CsK₂Si₂NH₄F₂₀ in P2₁, monoclinic; r²SCAN; bulk modulus: 9 GPa
ScCo₂Sn in I4/mmm, tetragonal; r²SCAN; bulk modulus: 130 GPa
NaTaN₂ in R-3m, rhombohedral; r²SCAN; bulk modulus: 148 GPa
Nb₂VO₃ in P4mm, tetragonal; r²SCAN; bulk modulus: 229 GPa
HfMnB₄ in Pbam, orthorhombic; r²SCAN; bulk modulus: 242 GPa
MnFe₂B₄ in Immm, orthorhombic; r²SCAN; bulk modulus: 233 GPa
MnNi₃Al₂ in P4/mmm, tetragonal; r²SCAN; bulk modulus: 167 GPa
FeCo3Ni2 in P-62m; r²SCAN; bulk modulus: 214 GPa